Crystal & Case & Theory & Bader charge of the Sr atom in charge state +1 [e] & Bader charge of the Sr atom in charge state -1 [e] \\
\hline
hexagonal La2O3 & Sr replacing La & r²SCAN & 1.57 & 1.57 \\